First-principles data

Compound & System & Functional & Remark & Result \\
\hline
Ru(0001) with no preadsorbed species & band of the symmetric Mo-Cl stretch of Cl bonded to Mo and Ru (one mode per cell) at the reacting site after the step MoCl3* → MoCl2* + Cl* (earlier: MoCl5 dissociates at its bond to Cl, then the fragment gives Cl to the face), 1.0 nm² cell & rev-vdW-DF2 & not checked against measurements; other bonds also changed, which the equation doesn't show; the product may have lower forms & IR intensity per cell with the field normal to the surface 2.0 km/mol \\
otherwise clean Si0.25Ge0.75(001)-2×1 & band of the bend of SiH bonded to two Ge and Si (4 modes per cell) at the reacting site before the step H* + H* → H2(g) (at the two atoms of one dimer (Si-H and Si-H)), 2.5 nm² cell & GGA-PBEsol & not checked against measurements; rough, from few k-points & in-plane infrared intensity I$_x$ + I$_y$ per cell 1700 km/mol \\
α-cristobalite SiO$_2$(101) with a single-silanol density of 4.9 nm⁻² & band of the Si-O stretch of OH bonded to Hf and Si (one mode per cell) at the reacting site before the step O-HfBr3* + H2S → O-HfBr2(SH)* + HBr (earlier: HfBr4 binds at O-H and loses Br as HBr), 1.6 nm² cell & rev-vdW-DF2 & not checked against measurements; less sure, as it couples to atoms that were held & IR intensity per cell with the field normal to the surface 51 km/mol \\
clean Si(001)-2×1 & band of the umbrella of SiH3 bonded to C (mixed with the antisymmetric deformation of SiH3 bonded to C; one mode per cell) at the reacting site after the step SiH4(g) → SiH3* + H* (at the two atoms of one dimer (bare Si and bare C)), 2.4 nm² cell & GGA-PBEsol & not checked against measurements; another conformer than in r2SCAN+rVV10; the product may have lower forms; rough, from few k-points & in-plane infrared intensity I$_x$ + I$_y$ per cell 45 km/mol \\
hydroxylated ($\bar{1}$11) face of monoclinic-phase HfO$_2$ with singly coordinated OH at 2.3 nm⁻² and bridging OH at 2.3 nm⁻² & band of the symmetric C-H stretch of CH2 bonded to two C (mixed with the symmetric C-H stretch of CH3 bonded to C; one mode per cell) at the reacting site after the step O-H* + Si(nPr)Cl3 → O-Si(nPr)Cl2* + HCl, 1.3 nm² cell & GGA-PBEsol & not checked against measurements; the product may have lower forms & IR intensity per cell with the field normal to the surface 11 km/mol \\
amorphous InGaZnO4 with 6.9 OH per nm² & band of the Ga-O stretch of O bonded to Ga and Si (one mode per cell) at the reacting site before the step O-SiH2(NEt2)* + H2O → O-SiH2(OH)* + HNEt2 (earlier: SiH2(NEt2)2 binds at O-H and loses NEt2 as HNEt2), 1.2 nm² cell & GGA-PBEsol & not checked against measurements; one small patch, and a learned potential made the glass; rough, from few k-points & in-plane infrared intensity I$_x$ + I$_y$ per cell 12 km/mol \\
H:Si$_{0.5}$Ge$_{0.5}$(100)-2×1 with both atoms of every dimer singly H-terminated & band of the Si-H stretch of SiH bonded to three Ge (mixed with the Si-H stretch of SiH bonded to two Ge and Si; one mode per cell) at the reacting site before the step Si-H* + Hf(NMe2)4 → Si-Hf(NMe2)3* + HNMe2, 1.2 nm² cell & rev-vdW-DF2 & not checked against measurements; one random arrangement of the alloy & IR intensity per cell with the field normal to the surface 6.8 km/mol \\
bare hexagonal La2O3(0001) & band of the antisymmetric C-H stretch of CH3 bonded to N (the lower in wavenumber of 2 such; one mode per cell) at the reacting site after the step SiMe3(NMe2) → SiMe3* + NMe2*, 1.2 nm² cell & GGA-PBEsol & not checked against measurements; the product may have lower forms & IR intensity per cell with the field normal to the surface 17 km/mol \\
Ge(110) with 100% of its topmost atoms present as Ge–H (one H each) & band of the bend of GeH bonded to three Ge (24 modes per cell), 1.4 nm² cell & rev-vdW-DF2 & not checked against measurements & IR intensity per cell with the field normal to the surface 15 km/mol \\
β-phase Si$_3$N$_4$ (0001) surface with areal densities of 6.0 NH$_2$/nm² and 6.0 NH/nm² & band of the rock of NH2 bonded to Si (the lower in wavenumber of 2 such; 2 modes per cell) at the reacting site after the step N-H* + MoF6 → N-MoF5* + HF, 1.5 nm² cell & GGA-PBEsol & not checked against measurements; other bonds also changed, which the equation doesn't show; the product may have lower forms & IR intensity per cell with the field normal to the surface 2.4 km/mol \\
(001) facet of monoclinic ZrO$_2$ hydroxylated to 7.5 bridging OH sites per nm² & band of the O-H stretch of hydrogen-bonded OH bonded to two Zr (4 modes per cell), 1.1 nm² cell & r2SCAN+rVV10 & not checked against measurements & IR intensity per cell with the field normal to the surface 18 km/mol \\
hydroxyl-covered (0001) face of alpha-Al$_2$O$_3$ with 15.3 bridged OH groups/nm² & band of the antisymmetric Ru-C stretch of C bonded to O and Ru (mixed with the skeletal bend at Ru bonded to six C and O; rock of CH3 bonded to C; the lower in wavenumber of 2 such; one mode per cell) at the reacting site after the step Ru(dmbd)(CO)3 → Ru(dmbd)(CO)2* + CO (dmbd = 2,3-dimethylbutadiene), 1.4 nm² cell & rev-vdW-DF2 & not checked against measurements; the product may have lower forms & IR intensity per cell with the field normal to the surface 0.1 km/mol \\
θ-TaN(0001), with a full layer of NH in the places of the next N & band of the antisymmetric Ta-N stretch of NH bonded to three Ta (mixed with the skeletal bend at NH bonded to three Ta; the higher in wavenumber of 2 such; 7 modes per cell), 0.9 nm² cell & rev-vdW-DF2 & not checked against measurements; an idealized termination & IR intensity per cell with the field normal to the surface 0.0 km/mol \\
Mo(110) with no preadsorbed species & band of the symmetric Mo-O stretch of O bonded to C and two Mo (mixed with the skeletal bend at O bonded to C and two Mo; one mode per cell) at the reacting site after the step OMe* → H2C=O* + H* (earlier: OMe is adsorbed alone), 1.1 nm² cell & r2SCAN+rVV10 & not checked against measurements; the product may have lower forms & IR intensity per cell with the field normal to the surface 4.2 km/mol \\
pristine GaN(10$\bar{1}$0) & band of the Si-N stretch of N bonded to three Ga and Si (mixed with the symmetric Ga-N stretch of N bonded to three Ga and Si; one mode per cell) at the reacting site after the step SiMe3(NMe2) → SiMe3* + NMe2*, 1.0 nm² cell & r2SCAN+rVV10 & not checked against measurements; the product may have lower forms & IR intensity per cell with the field normal to the surface 51 km/mol \\
(110) surface of GaAs with one OH group bonded to each outermost gallium and one hydrogen atom to each outermost arsenic & band of the Ga-O stretch of OH bonded to Ga (3 modes per cell) at the reacting site after the step O-H* + SiMe3(NMe2) → O-SiMe3* + HNMe2, 1.4 nm² cell & GGA-PBEsol & not checked against measurements; the product may have lower forms & IR intensity per cell with the field normal to the surface 32 km/mol \\